First-principles data

AuCl₂I (space group C222₁) was studied in PET-MAD, harmonic (on a structure that the potential relaxed and DFT didn't), where its lowest optical phonon at Γ (negative if imaginary) by a learned potential equals 13 cm⁻¹, its highest phonon at Γ without the LO shift by a learned potential equals 342 cm⁻¹, its lowest phonon among the waves that double the cell (negative if imaginary) by a learned potential equals -14 cm⁻¹, its most imaginary phonon (negative, or 0 if there is none) by a learned potential equals -14 cm⁻¹ and its top of the phonon spectrum by a learned potential equals 344 cm⁻¹.
tritin octafluoride (space group P2₁/c) was studied in r2SCAN+rVV10 with independent particles and HSE06's gap, where absorption reaches 1 per μm (remark: by direct transitions alone, 0.20 eV above the indirect gap), where its photon energy at which absorption reaches 1 per μm equals 4.70 eV.
Within r2SCAN+rVV10, Te₂TlY (space group R3̄m) (gap: own, wavelength: 2000, thickness: 500) is found to have a calculated height of the onset of absorption above the band gap of 1.40 eV, a calculated Kane energy of the transition across the least direct gap of 0.01 eV, a spread of the onset of absorption between polarisations of 0.04 eV, an absorption coefficient at 2000 nm of 0.00 per μm and a limiting solar efficiency of a film 500 nm thick of 5.2 %.
Within DD-RSH-CAM, sodium thiophosphate (space group I4̄3m) is found to have a calculated excess of the least direct gap over the band gap by DD-RSH-CAM of 0.00 eV.
CdClHgP (space group C2/m) was studied in r2SCAN+rVV10, where its lowest optical vibration at Γ equals -22 cm⁻¹ and its highest vibration at Γ, with the longitudinal shift equals 370 cm⁻¹.
Within HSE06, Bi₃O₄S₂Y (space group Pm) is found to have a calculated least direct gap of 2.43 eV.
Within optB86b-vdW, AgF₃OTi (space group Pc) is found to have a formation energy of -2.64 eV per atom.
aluminium vanadate (space group C2/m) was studied in r2SCAN (remark: without LO-TO splitting), where its highest zone-center phonon frequency equals 981 cm⁻¹.
Within r2SCAN+D4, N3S3Cl3 (space group R3m) is found to have a net magnetic moment of 0.00 μB per atom.
Within r2SCAN, Ba₂O₆SbTa (space group R3) is found to have an electronic permittivity of 4.64, a lowest optical vibration at Γ of 64 cm⁻¹, a highest vibration at Γ, with the longitudinal shift of 812 cm⁻¹ and a mean frequency of the polar vibrations of 118 cm⁻¹.
B₂Rh₃Sc (space group P6̄2m) was studied in PBEsol, where its net magnetic moment equals 0.00 μB per atom.
Experimentally, Sb2SnTe4 (R-3m) has a density of 6.493 g/cm³ (trigonal, calculated from lattice parameters). Sb₂SnTe₄ (space group R3̄m) was studied in HSE06, where its calculated least direct gap equals 0.63 eV, its density equals 6.26 g/cm³ and its energy above competing phases equals 2 meV/atom.
Within r2SCAN, from the Fermi surface, Al₃Sc₅ (space group P6₃/mcm) is found to have a mean plasma frequency of 1.98 eV.
Mg₂Sb₂Sr (space group P3̄m1) was studied in DD-r2SCANH with spin-orbit coupling, where its excess of the least direct gap over the band gap by DD-r2SCANH equals 0.77 eV.
Within r2SCAN+rVV10, ClHg₃S₄Sb (space group R3) is found to have a calculated least direct gap of 2.23 eV.
PbCdF4 (space group R-3m) was studied in r2SCAN, where its formation energy equals -2.50 eV per atom.
BeGeK₂S₄ (space group I4̄2m) was studied in G₀W₀@r2SCAN, where its least direct gap by G0W0 from r2SCAN equals 4.93 eV and its excess of the least direct gap over the band gap by G0W0 from r2SCAN equals 0.34 eV.
Within r2SCAN, Bi2SnTe2 (space group I4/mmm) is found to have a width of the hyperbolic range of photon energy of 0.00 eV, a chroma C* of 3, a lightness L* of 90, a redness a* of 2, a yellowness b* of -2 and a least plasma energy over polarisations of 5.64 eV.
ordered LiI₀.₅Br₀.₅ (space group Pna2₁) was studied in r2SCAN+rVV10, where its volume equals 28.1 Å³ per atom.
Within r2SCAN+rVV10, NiS₅Ta₂ (space group Cmcm) is found to have a spin polarisation of the current, negative for the minority spin of 0.0 %, a root-mean-square Fermi velocity of 1.69 10⁵ m/s, a lowest plasma frequency of any direction of 0.11 eV, a resistivity times mean free path of 250.5 10⁻¹⁶ Ω m², a resistivity times mean free path, along the best axis of 101.4 10⁻¹⁶ Ω m² and a highest plasma frequency of any direction of 0.98 eV.
AgAl₂Li₂ (space group R3̄m) was studied in r2SCAN, where its calculated band gap equals 0.00 eV.
Cd₄PaSc₃ (space group Im3̄m) was studied in r2SCAN, where its spin polarisation of the current, negative for the minority spin equals -33 %, its lowest plasma frequency of any direction equals 2.99 eV, its highest plasma frequency of any direction equals 2.99 eV, its resistivity times mean free path equals 20.9 10⁻¹⁶ Ω m², its resistivity times mean free path, along the best axis equals 20.9 10⁻¹⁶ Ω m² and its resistivity times mean free path, along the worst axis equals 20.9 10⁻¹⁶ Ω m².
Within an optimally tuned hybrid (PBE-based), lithium stannate (space group C2/c) is found to have a tuned share of exact exchange at short range of 28.3 % and a spread of the Wannier function that it's tuned on of 0.89 Å².
CaCu2S2 (space group P-3m1) was studied in PBEsol, with HSE06's band energies, where its acoustic phonons' share of the electrons' resistance, to the nearest 5% equals 0.0 % and its electron mobility in the basal plane, where the crystal is tetragonal, trigonal or hexagonal equals 300 cm²/(V s).